DFT results

Within DFT-PBEsol, GeSiTa$_2$ (Pmm2) is found to have a distance from tantalum to the furthest atom in its first coordination sphere of 3.174 Å.

AsNbPTa (Pc) (-0.8% (010) biaxial strain) was studied in DFT-PBE, where its distance from tantalum to the furthest atom in its first coordination sphere equals 2.614 Å and its out-of-plane strain ε$_⊥$ for the (010) orientation equals 0.333 %.